* magnesium germanium arsenide (MgGeAs$_{2}$) (Pna2$_{1}$): PW91 (remark: doubtful) CBM effective mass 0.07 m_0
* Rb4TiPtBr12 (P-3m1), -0.8% biaxial strain in the (0001) plane: GGA-PBEsol CBM effective mass 0.73 m_0
* AuAsP2O7 (C2): r²SCAN+rVV10 CBM effective mass 1.37 m_0
* Zn4InGaO7 (P63/mmc), -1.2% biaxial strain in the (0001) plane: GGA-PBE CBM effective mass 0.17 m_0